Q: What does r²SCAN give for a neutral Co vacancy defect (next to 8 Co) in Co$_2$Al (space group P-3m1, no. 164) (36 atoms/cell)?
A: The electronic DOS in a window of about ±0.4 eV centered on the Fermi energy is 0.617 states/eV per atom, the spin polarization near the Fermi level is -35.18 %, the total magnetic moment per cell is 27.21 μB and the highest spin magnetic moment among all atomic sites is 2.209 μB.

Task: estimate the r²SCAN result for neutral Nb on the Hf site in HfNbC$_2$ (space group P4/mmm, no. 123) (32 atoms/cell).
Answer: electronic DOS in a window of about ±0.4 eV centered on the Fermi energy 0.273 states/eV per atom

Q: What does GGA-PBEsol give for a neutral vanadium vacancy defect (site 1 of 2) in VSiC$_2$ (space group P3m1, no. 156) (32 atoms/cell) (remark: doubtful: the average over energy may be far from the value at the Fermi level itself, and can even change the other way)?
A: The electronic DOS in a window of about ±0.4 eV centered on the Fermi energy is 0.398 states/eV per atom.

Task: estimate the GGA-PBE result for Sb on the Te site in a sheet of B$_2$CTe (doped with 11.1% antimony) (remark: doubtful).
Answer: electronic DOS in a window of about ±0.4 eV centered on the Fermi energy 0.218 states/eV per atom

Q: What does PW91 give for Ag (space group I4/mmm, no. 139)?
A: The electronic DOS in a window of about ±0.4 eV centered on the Fermi energy is 0.268 states/eV per atom.

Q: What does GGA-PBE give for Mn on the Li site in Heusler LiAg$_2$In (1 of 8 replaced)?
A: The electronic DOS in a window of about ±0.4 eV centered on the Fermi energy is 0.316 states/eV per atom, the spin polarization near the Fermi level is -8.59 %, the total magnetic moment per cell is 4.2 μB and the highest spin magnetic moment among all atomic sites is 4.148 μB.

Q: What does AM05 give for Zr$_2$TaC$_2$N (space group I4/mmm, no. 139)?
A: The electronic DOS in a window of about ±0.4 eV centered on the Fermi energy is 0.292 states/eV per atom.

Task: estimate the LDA result for neutral W on the Nb site in NbWS$_4$ (space group P-6m2, no. 187) (24 atoms/cell) (remark: doubtful).
Answer: electronic DOS in a window of about ±0.4 eV centered on the Fermi energy 0.287 states/eV per atom

Q: What does GGA-PBE give for a neutral Si vacancy defect (site 8 of 9) in Si$_3$C (space group P3m1, no. 156) (36 atoms/cell)?
A: The electronic DOS in a window of about ±0.4 eV centered on the Fermi energy is 0.172 states/eV per atom.

Q: What does r²SCAN give for C on the N site (next to 3 Mn and 3 Mo) in MgMnMo$_2$N$_4$ (space group P-3m1, no. 164) (doped with 25% carbon)?
A: The electronic DOS in a window of about ±0.4 eV centered on the Fermi energy is 0.164 states/eV per atom, the spin polarization near the Fermi level is -10.06 %, the total magnetic moment per cell is 3.981 μB and the highest spin magnetic moment among all atomic sites is 3.356 μB.

Task: estimate the GFN1-xTB (tight binding) result for P on the Si site (next to 4 C) in SiC (space group Pmma, no. 51) (1 of 16 replaced).
Answer: electronic DOS in a window of about ±0.4 eV centered on the Fermi energy 0.190 states/eV per atom

Q: What does PBE+D3(BJ) give for I on the S site in SbTaS$_2$Se$_2$ (space group P-6m2, no. 187) (doped with 25% iodine)?
A: The electronic DOS in a window of about ±0.4 eV centered on the Fermi energy is 0.554 states/eV per atom.

Q: What does r2SCAN+rVV10 give for Li on the Mg site in MgLaGa (space group P31m, no. 157) (1 of 9 replaced)?
A: The electronic DOS in a window of about ±0.4 eV centered on the Fermi energy is 0.423 states/eV per atom.

Q: What does LAK give for a neutral interstitial O atom in Ti$_3$AlC (space group Pm-3m, no. 221) (40 atoms/cell)?
A: The electronic DOS in a window of about ±0.4 eV centered on the Fermi energy is 0.582 states/eV per atom.

Q: What does LDA give for HfTaCr$_4$N$_6$ (space group P3m1, no. 156) (remark: not the ground state)?
A: The electronic DOS in a window of about ±0.4 eV centered on the Fermi energy is 0.797 states/eV per atom, the spin polarization near the Fermi level is 16.05 % and the highest spin magnetic moment among all atomic sites is 1.545 μB.

Q: What does r²SCAN give for Ga (space group Cmce) (under +2.4% of biaxial strain in the (100) plane)?
A: The electronic DOS in a window of about ±0.4 eV centered on the Fermi energy is 0.220 states/eV per atom.

Task: estimate the GGA-PBE result for Hf on the Zr site (next to 3 N) in Zr$_4$Al$_2$CN (space group P-3m1, no. 164) (1 of 16 replaced).
Answer: electronic DOS in a window of about ±0.4 eV centered on the Fermi energy 0.374 states/eV per atom

Q: What does rSCAN give for CaCuP (space group P63/mmc) (remark: doubtful)?
A: The electronic DOS in a window of about ±0.4 eV centered on the Fermi energy is 0.081 states/eV per atom.

Task: estimate the rev-vdW-DF2 result for a neutral Te vacancy defect (next to 3 W) in TaWTe$_4$ (space group P-6m2, no. 187) (24 atoms/cell) (remark: doubtful).
Answer: electronic DOS in a window of about ±0.4 eV centered on the Fermi energy 0.531 states/eV per atom

Q: What does rVV10 give for NbVMo$_2$S$_8$ (space group P-6m2, no. 187)?
A: The electronic DOS in a window of about ±0.4 eV centered on the Fermi energy is 0.321 states/eV per atom, the spin polarization near the Fermi level is -16.51 % and the highest spin magnetic moment among all atomic sites is 0.732 μB.

Task: estimate the PBE+SOC result for NaCl-type HfC.
Answer: electronic DOS in a window of about ±0.4 eV centered on the Fermi energy 0.134 states/eV per atom

Q: What does GGA-PBEsol give for a neutral W vacancy defect (site 2 of 2) in W$_2$MoCrN$_4$ (space group Cm, no. 8) (24 atoms/cell)?
A: The electronic DOS in a window of about ±0.4 eV centered on the Fermi energy is 0.444 states/eV per atom, the spin polarization near the Fermi level is 11.46 % and the highest spin magnetic moment among all atomic sites is 1.170 μB.

Q: What does SCAN give for LaRuSi (space group P4/nmm, no. 129)?
A: The electronic DOS in a window of about ±0.4 eV centered on the Fermi energy is 0.625 states/eV per atom.

Task: estimate the GGA-PBEsol result for a neutral Ga vacancy defect (7-fold site) in Pt$_3$Ga$_7$ (space group Im-3m, no. 229) (40 atoms/cell).
Answer: electronic DOS in a window of about ±0.4 eV centered on the Fermi energy 0.279 states/eV per atom

Task: estimate the LDA result for Ag on the Ir site (next to 3 Ga and 6 Th) in ThIrGa (space group P31m, no. 157) (1 of 9 replaced).
Answer: electronic DOS in a window of about ±0.4 eV centered on the Fermi energy 0.620 states/eV per atom

Task: estimate the GGA-PBEsol result for Si$_2$CGe (space group Pm, no. 6).
Answer: electronic DOS in a window of about ±0.4 eV centered on the Fermi energy 0.141 states/eV per atom

Q: What does GGA-PBEsol give for Sn on the As site (next to 6 Sc) in ThSc$_3$As$_4$ (space group Pm-3m, no. 221) (doped with 12.5% tin)?
A: The electronic DOS in a window of about ±0.4 eV centered on the Fermi energy is 0.313 states/eV per atom.

Q: What does GGA-PBEsol give for a neutral Li vacancy defect (next to 8 Li) in Li$_3$Pb (space group Fm-3m, no. 225) (32 atoms/cell)?
A: The electronic DOS in a window of about ±0.4 eV centered on the Fermi energy is 0.347 states/eV per atom.

Task: estimate the r²SCAN result for Chevrel-phase BaMo$_6$S$_8$.
Answer: electronic DOS in a window of about ±0.4 eV centered on the Fermi energy 0.461 states/eV per atom

Q: What does GFN1-xTB (tight binding) give for neutral Mo on the Nb site in NbMoSe$_4$ (space group P-6m2, no. 187) (24 atoms/cell) (remark: doubtful: it relaxed to a cell whose proportions differ from the given one's by over 8%)?
A: The electronic DOS in a window of about ±0.4 eV centered on the Fermi energy is 0.525 states/eV per atom.

Task: estimate the GGA-PBEsol result for a neutral Sr vacancy defect in SrSi$_2$ (space group R-3m, no. 166) (36 atoms/cell).
Answer: electronic DOS in a window of about ±0.4 eV centered on the Fermi energy 0.221 states/eV per atom

Task: estimate the GGA-PBE result for Zr2CoNiSi4 (space group Pm).
Answer: electronic DOS in a window of about ±0.4 eV centered on the Fermi energy 0.400 states/eV per atom